First-principles data

According to r2SCAN+rVV10, GaS (space group #160) has a percent change of axes for 1 percent of volume (a) of 0.13 and a percent change of axes for 1 percent of volume (c) of 0.74.